DFT results

Sr2CaO3 (space group P-3m1), -2.4% equibiaxial strain in (0001)
functional: DFT (PBE)
lattice strain perpendicular to the (0001) planes: 1.416 %

hexagonal NiS, +1.2% equibiaxial strain in (0001)
functional: DFT (PBEsol)
lattice strain perpendicular to the (0001) planes: -1.080 %

Hf4ZrCN4 (space group R3m), -1% biaxial strain in the (0001) plane
functional: DFT (PBE)
lattice strain perpendicular to the (0001) planes: 0.817 %

InGaAsSb (space group R3m), +1% equibiaxial strain in (0001)
functional: DFT (LDA)
lattice strain perpendicular to the (0001) planes: -0.611 %

MnZnO2 (space group P3m1), +3% equibiaxial strain in (0001)
functional: DFT (PBEsol)
lattice strain perpendicular to the (0001) planes: -3.782 %

hexagonal Pt2Si, +1.2% equibiaxial strain in (0001)
functional: DFT (PBEsol)
lattice strain perpendicular to the (0001) planes: -1.911 %

Ba3BPO3 (space group P63/mmc), +1% biaxial strain in the (0001) plane
functional: DFT (PBEsol)
lattice strain perpendicular to the (0001) planes: -0.826 %

NdLa (space group R-3m), -0.75% equibiaxial strain in (0001)
functional: DFT (PBE)
lattice strain perpendicular to the (0001) planes: 0.295 %